Computed values

According to TASK, PbGe₄SiN₈ (I4̄, #82) (uniaxial [001] strain of -1.6%) has a calculated lowest direct band-gap energy E_dir of 2.394 eV.
According to B3PW91, the lanthanum yttrium oxide La₇YO₁₂ (Pm, #6) has a calculated lowest direct band-gap energy E_dir of 4.447 eV.